Q: What does PBEsol give for Ca3LaNP2 (Immm)?
A: The electron effective mass m* is 0.30 m_e.

Q: What does HSE12s give for TiPdGe (P-62m) (+2.4% uniaxial strain along [0001])?
A: The calculated band gap is 0.00 eV.

Task: estimate the rVV10 result for Hf3TiRu2 (Amm2).
Answer: DOS within ~0.2 eV of EF 0.954 states/eV per atom

Task: estimate the LDA result for MgZn3Se4 (P-43m).
Answer: electron effective mass m* 0.11 m_e

Task: estimate the HSE06+D3 result for C6H14Te5 (C2) (pressure: 3 GPa).
Answer: calculated band gap 2.82 eV

Task: estimate the PET-OMat-S (machine-learned potential) result for ZrTi3B2 (P1) (ordering with P1 symmetry, 46% of pairs unlike).
Answer: G_VRH 74.31 GPa, VRH Young's modulus 188.1 GPa, Γ-point frequency of the computational cell's topmost phonon branch 726.1 1/cm, energy relative to the Cm ordering -3.788 meV/atom, polycrystalline Poisson's ratio ν (Hill average) 0.266 and polycrystalline longitudinal elastic wave velocity vl 6.798 km/s

Q: What does PBEsol give for MgCdTe2 (R3m)?
A: The electron effective mass m* is 0.11 m_e.

Task: estimate the HSE06 result for Rb2KNb3O9 (P3m1) (pressure: 6 GPa).
Answer: volume per atom 12.8 Å3/atom